Sb2Te3 in R-3m, sheet, 3 layers
functional: r2SCAN+D4
IP: 4.57 eV

Au$_{2}$O$_{3}$ (auric oxide) in Fdd2, no. 43, (0 1 0) surface plane, 6.4 Å film
functional: BLYP
IP: 6.34 eV

V2Cl3Br3, S substituting for Cl in a sheet, 16.7% S
functional: DFT-PBE
remark: doubtful: the cells may differ in a second way, such as a distortion that only some of them made, so their differences needn't come from the stated change
IP: 5.93 eV

cubic magnesium germanide(1 1 1) slab, 7.4 Å film
functional: HSE06@PBE
IP: 3.64 eV

GaAlN2, (11-20) film, about 8 Å thick, with B for the outermost Ga
functional: RPBE
IP: 5.17 eV

ordered In$_{0.5}$Ga$_{0.25}$Al$_{0.25}$As(0 1 0) slab in Cm, no. 8, 8.3 Å film
functional: DFT-PBEsol
IP: 5.06 eV

ordered Ge$_{0.5}$Si$_{0.5}$O$_{2}$(1 0 0) slab in P-42$_{1}$m, no. 113, 8.6 Å film
functional: PBE+D3
IP: 8.38 eV

CuPt-type In$_{0.5}$Ga$_{0.5}$P(11-20) slab, 4.1 Å film
functional: PW91
IP: 5.42 eV

SiC$_{3}$(11-20) slab in R3m, no. 160, 5.6 Å film
functional: HSE06@PBE
IP: 5.56 eV

Janus PtSSe in P3m1, no. 156, 2D sheet, 3 layers
functional: DFT (LDA)
remark: doubtful
IP: 5.82 eV

ordered In$_{0.5}$Ga$_{0.5}$Se in R3m, no. 160, 2D sheet, 2 layers
functional: DFT (LDA)
remark: doubtful
IP: 5.96 eV

Al$_{2}$NP(11-20) slab in R3m, no. 160, 6.9 Å film
functional: DFT-HSE06
IP: 5.79 eV